DFT results

1. 4H-carborundum, Si_C-Cl_C, 4H polytype, charge +3, on the C site with 4 Si at 1.89 Å, atom: C with 4 Si at 1.82 to 1.91 Å, 3.2 Å from the defect: r²SCAN ΔSCF (remark: such values missed their lab check) C 1s binding energy shift with respect to the corresponding site in the pristine bulk 1.39 eV, C 1s XPS chemical shift vs. the mean of all carbon sites in the defect-free crystal 1.36 eV, C 1s initial-state CLS vs. the equivalent site in defect-free bulk 1.40 eV, final-state contribution to the C 1s core-level shift relative to the same site in the perfect crystal -0.01 eV
2. alpha-aluminum(III) oxide [R-3c], La_Al-C_O, charge 0, atom: C with 1 O at 1.71 Å, 3 Al at 1.90 to 1.98 Å and 1 La at 2.19 Å, part of the defect: HSE06 ΔSCF on r²SCAN geometries (remark: such values missed their lab check) C 1s binding energy minus that of carbon substituting for aluminum in charge state +1 -9.39 eV
3. hydroxylated wurtzite ZnO(0001), with 5.6 bridging OH per nm², C atom (bonded to O and 2 C, and to O of the surface) of intact adsorbed hexafluoroacetylacetone (enol), coverage 0.92 per nm²: HSE06 ΔSCF on r²SCAN+rVV10 geometries (remark: not checked against measurements; the slab has an unscreened polarization field; a bond of the surface opens) relative C 1s binding energy (zero at C bonded to O and 2 C in Hhfac vapour, 1.31, 1.36 and 1.52 Å from the neighbouring heavy atoms) -2.82 eV
4. pristine (-111) facet of m-HfO2, C atom (bonded to 3 H and N; one of 6 alike) of intact adsorbed SiH(NMe2)3, adsorbed at a surface density of 0.76 × 10¹⁴ per cm²: HSE06 ΔSCF on r²SCAN+rVV10 geometries (remark: not checked against measurements) ΔBE(C 1s) vs. C bonded to 3 H and N in SiH(NMe2)3(g) -0.31 eV
5. Ru(0001), with a full layer of H in fcc hollows, C atom (in C4H9O; bonded to 2 H and 2 C; one of 2 alike) of reacted butanal (turned into C4H9O (with H from the slab, on Ru)), coverage 0.99 per nm²: r²SCAN ΔSCF on r²SCAN+rVV10 geometries (remark: not checked against measurements; other products may be lower; the hole is probably overscreened in this small cell) core-level C 1s binding-energy shift (relative to C bonded to 2 H and 2 C in gaseous butanal, a mean over 2 such atoms, after adding the adsorbate-free surface's work function) -1.37 eV, final-state (screening) part of the C 1s shift (relative to C bonded to 2 H and 2 C in gaseous butanal, a mean over 2 such atoms, after adding the adsorbate-free surface's work function) -1.62 eV
6. bixbyite-phase In2O3(111) after hydroxylation, with 3.4 OH/nm² in bridging positions, C atom (in C4H10Ga; bonded to 2 H, C and Ga; C-C 1.53 Å, C-Ga 1.97 Å) of the adsorbed product of the step O-H* + GaEt3 → O-GaEt2* + C2H6, adsorbed at a surface density of 0.56 × 10¹⁴ per cm²: r²SCAN ΔSCF on r²SCAN+rVV10 geometries (remark: not checked against measurements; the product may have lower forms) ΔBE(C 1s) relative to C bonded to 2 H, C and Ga in gaseous GaEt3 -1.73 eV, initial-state C 1s shift relative to C bonded to 2 H, C and Ga in triethylgallium vapour -0.74 eV, final-state (screening) part of the C 1s shift (relative to C bonded to 2 H, C and Ga in gaseous GaEt3) -0.99 eV
7. 4H-SiC(11-20) with an overlayer of SiO2, C atom (bonded to 3 Si at 1.77 to 1.78 Å; 2.1 Å from the defect's centre; 2.0 Å into the 4H-SiC from the interface) at a Si vacancy (charge -3; spin moment 1 μB; 3.8 Å into the 4H-SiC from the interface) in a stack: PBEsol ΔSCF on HSE06 geometries (remark: atoms' shifts narrowly missed their lab check; one small model of the interface; the mean of any spin-split line) C 1s chemical shift relative to the same atom in the absence of the defect -2.92 eV
8. (101)-oriented α-cristobalite SiO2 with a single-silanol surface concentration of 4.9 × 10¹⁴ cm⁻², C atom (bonded to 3 H and O; one of 5 alike) of intact adsorbed Ta(OMe)5, adsorbed at a surface density of 0.61 × 10¹⁴ per cm²: PBEsol ΔSCF on r²SCAN+rVV10 geometries (remark: not checked against measurements) core-level C 1s binding-energy shift (relative to C bonded to 3 H and O in gaseous Ta(OMe)5) -0.27 eV
9. clean (100) surface of germanium with p(2×2) ordering of buckled dimers, C atom (bonded to 2 F and C, and to Ge of the surface; C-F 1.37 Å, C-C 1.50 Å, C-surface Ge 2.05 Å) of intact adsorbed hexafluorobutadiene, adsorbed at a surface density of 0.78 × 10¹⁴ per cm²: HSE06 ΔSCF on r²SCAN+rVV10 geometries (remark: not checked against measurements) BE(C 1s) − BE(C 1s, C bonded to 2 F and C in C4F6 gas) -3.07 eV
10. adsorbate-free Rh(111), C atom (bonded to 3 C and Ru) of intact adsorbed Ru(EtCp)2, adsorbed at a surface density of 1.01 × 10¹⁴ per cm²: r²SCAN ΔSCF on r²SCAN+rVV10 geometries (remark: not checked against measurements; partly dissociated, with a bond stretched by over 18%; a charge-transfer final state, so the main line may lie higher) core-level C 1s binding-energy shift (relative to C bonded to 3 C and Ru in gaseous Ru(EtCp)2, after adding the adsorbate-free surface's work function) -0.12 eV, final-state (screening) part of the C 1s shift (relative to C bonded to 3 C and Ru in gaseous Ru(EtCp)2, after adding the adsorbate-free surface's work function) -2.22 eV
11. Si(100)-(2×1), with one Br on each dimer atom, C atom (in CH3; bonded to 3 H, and to Si of the surface) of reacted InMe3 (split into C2H6BrIn (with Br from the slab, with no bond to the surface) and CH3 (on Si)), coverage 0.85 per nm²: r²SCAN ΔSCF on r²SCAN+rVV10 geometries (remark: not checked against measurements; other products may be lower) C 1s core-level shift relative to C bonded to 3 H and In in gas-phase InMe3 -0.82 eV, ΔEIS(C 1s) relative to C bonded to 3 H and In in gaseous InMe3 0.83 eV, relaxation contribution to the C 1s BE shift relative to C bonded to 3 H and In in the free InMe3 molecule -1.65 eV
12. bare β-Si3N4(10-10), C atom (in C6H6N; bonded to H and 2 C; one of 4 alike) of reacted aniline (split into C6H6N (on Si) and H (on N)), coverage 0.76 per nm²: HSE06 ΔSCF on r²SCAN+rVV10 geometries (remark: not checked against measurements; other products may be lower; less sure, as electrons probably drifted into a level that the hole pulls down) core-level C 1s binding-energy shift (relative to C bonded to H and 2 C in gaseous aniline, a weighted mean over 5 such atoms) 1.14 eV
13. adsorbate-free Cu(111), C atom (bonded to O and Ru, and to Cu of the surface; one of 2 alike) of intact adsorbed RuCpEt(CO)2, adsorbed at a surface density of 1.14 × 10¹⁴ per cm²: PBEsol ΔSCF on r²SCAN+rVV10 geometries (remark: not checked against measurements) core-level C 1s binding-energy shift (relative to C bonded to O and Ru in gaseous RuCpEt(CO)2, after adding the adsorbate-free surface's work function) -1.70 eV
14. bare W(110), C atom (in C2H6In; bonded to 3 H and In; one of 2 alike) of the adsorbed product of the step InMe3 → InMe2* + Me*, coverage 0.88 per nm²: r²SCAN ΔSCF on r²SCAN+rVV10 geometries (remark: not checked against measurements; the product may have lower forms) C 1s CLS (ref.: C bonded to 3 H and In in InMe3 gas, WF of adsorbate-free surface added) -1.50 eV, initial-state part of the C 1s shift (relative to C bonded to 3 H and In in gaseous InMe3, after adding the adsorbate-free surface's work function) 0.84 eV, final-state (screening) part of the C 1s shift (relative to C bonded to 3 H and In in gaseous InMe3, after adding the adsorbate-free surface's work function) -2.34 eV
15. amorphous InGaZnO4 with 6.9 OH groups/nm², C atom (in a molecule with no bond to the surface; bonded to H, 2 C and Co; one of 5 alike) of intact adsorbed CoCp(CO)2, adsorbed at a surface density of 0.86 × 10¹⁴ per cm²: PBEsol ΔSCF on r²SCAN+rVV10 geometries (remark: not checked against measurements; one small patch, and a learned potential made the glass; the surface is metastable, as it has a lower form) core-level C 1s binding-energy shift (relative to C bonded to H, 2 C and Co in gaseous CoCp(CO)2) -0.67 eV
16. adsorbate-free Mo(110), C atom (in C2H6N; bonded to 3 H and N; one of 4 alike) of the adsorbed product of the step Ti(NMe2)3* → Ti(NMe2)2* + NMe2* (earlier: Ti(NMe2)4 dissociates at its bond to NMe2), adsorbed at a surface density of 0.89 × 10¹⁴ per cm²: RPBE ΔSCF on r²SCAN+rVV10 geometries (remark: not checked against measurements; the product may have lower forms) core-level C 1s binding-energy shift (relative to C bonded to 3 H and N in gaseous Ti(NMe2)4, a mean over 8 such atoms, after adding the adsorbate-free surface's work function) -0.85 eV